* non-crystalline In-Zn oxide of metal composition In:Zn = 5:1, H atom (neighbours In at 1.88 Å (which has 5 O), In at 1.94 Å (4 O); nearest O at 2.64 and 2.65 Å) at an O vacancy holding one H (charge +1; as H on metal; the missing O was bonded to 3 In; nearest metals In at 1.9 Å, In at 2.0 Å, In at 2.1 Å, Zn at 3.5 Å and In at 3.5 Å): LAK on r2SCAN geometries (remark: such values missed their lab check, which had only other elements; a learned potential made the glass) quadrupolar coupling C_Q(²H) 0.059 MHz, asymmetry parameter of the nuclear quadrupole interaction 0.08
* amorphous In-Zn oxide (In:Zn = 1:3), O atom (bonded to 4 Zn at 1.91 to 2.02 Å), defect-free, quenched sample 5: r²SCAN (remark: such values missed their lab check; a learned potential made the glass) electric quadrupole coupling constant C_Q of the O-17 nucleus -1.77 MHz, asymmetry parameter of the nuclear quadrupole interaction 0.84
* adsorbed CH3N(CH)CH2 on Al/Ru-terminated RuAl(110): rev-vdW-DF2 (remark: this method missed its lab check) formation energy relative to CH4(g), NH3(g) and H2(g) 2.78 eV
* amorphous indium gallium zinc oxide with an atomic ratio of In:Ga:Zn = 3:2:1, Zn atom (bonded to 5 O; 2.46 Å from the defect) at interstitial H (charge +1; as a hydroxyl; nearest metals Ga at 2.2 Å, Ga at 2.4 Å, Zn at 2.5 Å, In at 3.0 Å and In at 3.0 Å): r²SCAN (remark: not checked against measurements; a learned potential made the glass; without the cell's charged background, about 0.2 eV higher per unit of positive charge; with the core hole its sign may differ) initial-state ΔBE(Zn 1s) vs. the Zn mean in the defect-free film -0.04 eV, Zn 1s binding energy shift without final-state effects, relative to the same atom in the absence of the defect 0.12 eV
* wurtzite ZnO doped with 25% Cd on the cation sites, (0001) film at -1% biaxial strain, one quasi-random Zn36Cd12O48 cell, uniform polarization reversal through the layered hexagonal structure: r2SCAN+rVV10 mean anion displacement relative to the cations 1.327 Å, effective charge of an anion over its travel -1.98 e
* TiN(001)/P4mm-PbZr0.5Ti0.5O3(001)/TiN(001) capacitor under short-circuit boundary conditions, 16 cation planes thick, ending in (Zr,Ti)O2 below and PbO above, ordered alloy, rock-salt TiN strained to fit the film, abrupt single-domain model, polarized away from the top interface, planes counted from the interface that the polarization points away from: r2SCAN+rVV10 (remark: not checked against measurements; the electrode is strained by up to 5.5%) layer-averaged cation Bader charge (cation layer 1) 1.28 e, layer-averaged cation Bader charge (cation layer 2) 2.43 e, layer-averaged cation Bader charge (cation layer 3) 1.39 e, layer-averaged cation Bader charge (cation layer 4) 2.45 e, layer-averaged cation Bader charge (cation layer 5) 1.40 e, layer-averaged cation Bader charge (cation layer 6) 2.45 e
* β-Si3N4 (0001) with surface densities of 6.0 nm⁻² for NH2 and 6.0 nm⁻² for NH, Ta atom (in Cl4Ta; bonded to 4 Cl, and to N of the surface) of the adsorbed product of the step N-H* + TaCl5 → N-TaCl4* + HCl, coverage 0.67 per nm²: PBEsol ΔSCF on r2SCAN+rVV10 geometries (remark: not checked against measurements; the product may have lower forms; less sure for a transition metal in a compound) Ta 4f7/2 chemical shift referenced to the tantalum atom bonded to 5 Cl in the free TaCl5 molecule -4.38 eV
* hydroxylated (0001) face of La2O3 in the hexagonal phase with an areal density of 10.0 OH per nm², band of the bend of OH bonded to three La (the lower in wavenumber of 2 such; 5 modes per cell) at the reacting site after the step O-H* + MoO2Cl2 → O-MoO2Cl* + HCl, 1.2 nm² cell: rev-vdW-DF2 (remark: such values missed their lab check in r2SCAN+rVV10; one of several forms of this termination; the product may have lower forms) harmonic band position averaged over modes with intensities as weights 505 1/cm
* appearance of Cl⁺ from gaseous NbCl5(C2H4) under electron impact (co-products: NbCl4(C2H4) + 2 e⁻): ωB97M-V//ωB97X-D3(BJ) (remark: not checked against measurements) thermochemical threshold Eth(0 K) 15.66 eV
* bare Ta(110) slab, surface Ta atom (bonded to 10 Ta, and to Si of the adsorbate; level with the adsorbate-free surface's top heavy atom) beside reacted SiMe3Cl (split into C3H9Si (on Ta) and Cl (on Ta)), coverage 0.81 per nm²: PBEsol ΔSCF on r2SCAN+rVV10 geometries (remark: its lab check passed, but had no case like this; other products may be lower) Ta 4f7/2 binding energy (referenced to the Fermi level, calibrated to one measured line) 21.85 eV, Ta 4f7/2 core-level shift with respect to the substrate line 0.29 eV
* ZnTe (F-43m), interstitial H, net spin 1 μB at charge 0 and 0 μB at charge -1: HISS + one-dimensional multiphonon theory with HSE06 coupling (remark: one charge is never the lowest (negative U); one vibration describes it poorly; from an extrapolated curve; other routes probably dominate; such values missed their lab check badly, and real capture can be far faster) direct multiphonon hole capture cross-section at 300 K, charge state -1 1.5e-15 cm²
* reaction Ru(CH3)Cp(CO)2* → Ru(CH3)Cp(CO)* + CO* on Ru(0001) precovered with 7.5 CO per nm², 1.59 nm² cell: r2SCAN+rVV10//rev-vdW-DF2 (remark: the same calculation in rev-vdW-DF2 missed its lab check on clean surfaces' barriers) forward barrier Ea,fwd, referenced to the adsorbed reactant 0.42 eV, TS energy vs. gas-phase reactant -2.55 eV, ΔΔE_TS (covered − clean, each vs. gas phase) 0.58 eV